{"compound": "a free-standing (001) film of 6 cation layers cut from monoclinic (P21/c) Hf0.5Zr0.5O2", "system": "Hf and Zr in alternate planes, with 2 H2O taken up on each face per 27 Å² cell", "method": "LDA on r²SCAN+rVV10 geometries", "remark": "the same calculation in r2SCAN+rVV10 missed its lab check", "surface formation energy (mean of both faces, relative to the crystal and free H2O at 0 K) [J/m²]": -0.40, "integral adsorption energy per H2O, starting from the uncovered film (negative for exothermic uptake) [eV]": -1.912}
{"compound": "the gas-phase dissociation MgEtCl → MgCl + C2H5", "method": "PBE0-D3(BJ)//ωB97X-D3(BJ)", "remark": "not checked against measurements", "BDE at 0 K [eV]": 2.24}
{"compound": "an extra Zn atom in amorphous Si4O5N2", "system": "charge +1, Fermi level at mid-gap, mean over cells' lowest sites", "method": "DD-PBE0 on r²SCAN geometries", "remark": "not checked against measurements; a learned potential made the glass; charge or spin leaves the guest in some cells", "E_sol (ref. free Zn atom) [eV]": -0.25}
{"compound": "an isolated pair of neutral Si and S atoms", "system": "lowest electronic state found", "method": "scalar-relativistic r²SCAN", "energy of the next electron configuration found above the lowest at 0.3 Å separation [eV]": 0.53, "energy of the next electron configuration found above the lowest at 0.35 Å separation [eV]": 0.37, "energy of the next electron configuration found above the lowest at 0.45 Å separation [eV]": 0.28, "energy of the next electron configuration found above the lowest at 0.5 Å separation [eV]": 0.25, "energy of the next electron configuration found above the lowest at 0.6 Å separation [eV]": 0.24}
{"compound": "Sb_4/TiN(100) (clean surface)", "system": "unreacted with the surface", "method": "RPBE", "remark": "the same calculation in r2SCAN+rVV10 missed its lab check", "energy of the heaped or upright form less the flat-lying form [eV]": 0.55}
{"compound": "fluorosilicate glass (SiOF) with 7% F (modelled as Si36F8O68)", "system": "reaction Si-F + HBr → Si-Br + HF of one molecule with one Si-F bond, at one 1.58 Å bond picked for a low product, with the attacked Si bonded to 1 F and 3 O, and the leaving F to 1 Si", "method": "PBE0-D3(BJ) on r²SCAN+rVV10 geometries", "remark": "the same calculation in r2SCAN+rVV10 missed its lab check on reaction energies; the glass is a bond-switching model", "net reaction energy (zero at infinitely separated molecule and glass, byproduct evolved as free gas, exothermic negative) [eV]": 0.33}
{"compound": "the gas-phase dissociation SnF4(C2H4)⁺ (in loosely held pieces) → SnF3(C2H4) + F⁺", "method": "ωB97M-V//ωB97X-D3(BJ)", "remark": "not checked against measurements", "0 K dissociation energy [eV]": 11.83}
{"compound": "pair of neutral B and Cd atoms in vacuum", "system": "lowest-energy state found, zero impact parameter, as a function of c.m. collision energy", "method": "scalar-relativistic Hartree-Fock", "remark": "not checked against measurements", "internuclear separation at closest approach for E = 1 eV [Å]": 1.934, "internuclear separation at closest approach for E = 3 eV [Å]": 1.696, "internuclear separation at closest approach for E = 10 eV [Å]": 1.374, "internuclear separation at closest approach for E = 30 eV [Å]": 1.085, "internuclear separation at closest approach for E = 100 eV [Å]": 0.814, "internuclear separation at closest approach for E = 300 eV [Å]": 0.606}
{"compound": "molybdenum", "space_group": "Im-3m", "system": "N atoms dispersed at random in the lattice interstices, 3.0 defects per 100 lattice sites", "method": "PBEsol", "typical dNN(N–N) [Å]": 4.30, "typical nearest-neighbor distance from N to Mo [Å]": 1.95, "typical dNN(Mo–Mo) [Å]": 2.67}
{"compound": "the reaction CH2CHCHC* → CHCHCHC* + H* on Ru(10-11)", "method": "harmonic transition-state theory on rev-vdW-DF2", "remark": "this method missed its lab check on barriers", "lg(k_fwd/s⁻¹) at 200 °C": 10.1, "lg(k_fwd/s⁻¹) at 300 °C": 10.7, "lg(k_fwd/s⁻¹) at 400 °C": 11.1, "log10 kb (s⁻¹ per site, unit coverages) at 300 °C": 5.7}
{"compound": "hydroxylated (0001) face of hexagonal La2O3 at an areal OH density of 10.0 nm⁻²", "system": "reaction O-H* + HfCl4 → O-HfCl3* + HCl, 1.20 nm² slab cell, gas phase at 10 Pa", "method": "transition-state theory on optB88-vdW//r²SCAN+rVV10", "remark": "r2SCAN+rVV10 missed its lab check on sticking probabilities; a higher saddle may lie on the way; includes a rearrangement of the surface; other bonds change too; the saddle may be that of another motion; the slab has a lower form; the surface has many forms, and lower ones may exist; with estimated vibrations", "Arrhenius activation energy for reaction from the adsorbed state (250 °C) [eV]": 1.25, "log10 of the rate constant from the adsorbed state in s⁻¹ at 250 °C": 0.8}
{"compound": "NiSi", "space_group": "Pnma", "system": "Pt on Ni's site, MnP type structure, 96-site supercell", "method": "r²SCAN", "q_Bader(Pt) [e]": -1.63, "minimum Pt-Si distance [Å]": 2.36, "number of nearest neighbors of the Pt atom": 8, "trace of the relaxation volume tensor [Å³]": 7.1, "lowest principal component of the defect's elastic dipole [eV]": 7.5, "middle eigenvalue of the elastic dipole Pij [eV]": 7.9}
{"compound": "SiH4 adsorbed on a-Si2N2O (1.7 NH2 nm⁻², 3.4 OH nm⁻², 3.4 NH nm⁻²)", "system": "intact molecule, surface coverage 0.85 nm^-2", "method": "r²SCAN+rVV10", "remark": "one small patch, and a learned potential made the glass; the surface is metastable, as it has a lower form", "net Bader charge of the adsorbate [e]": 0.01, "change in vacuum level on adsorption [eV]": 0.03}
{"compound": "layered hexagonal (held flat) AlN with Lu on 16.7% of the cation sites", "system": "clamped to the wurtzite phase's (0001) plane at -1% biaxial strain, one quasi-random Al40Lu8N48 cell", "method": "LDA", "remark": "not checked against measurements", "a lattice parameter [Å]": 3.157, "lattice parameter c [Å]": 4.546}
{"compound": "the reaction CH3NHCH2CH2* → CH3NHCH2CH* + H* on Ni(111)", "method": "rev-vdW-DF2", "C-H bond length in the transition state (breaking bond) [Å]": 1.64, "TS imaginary mode frequency with a frozen slab (absolute value) [cm-1]": 872, "net charge on the adsorbate at the saddle point (Bader partitioning) [e]": -0.26, "zero-point energy correction to the forward activation energy [eV]": -0.17}
{"compound": "gaseous VO2F", "system": "name: fluorodioxovanadium", "method": "ωB97X-D3(BJ)", "V–O interatomic distance (central atom to ligand) [Å]": 1.567, "d(V–F) [Å]": 1.765, "θ_F-V-O [degrees]": 121, "O-V-O bond angle [degrees]": 111}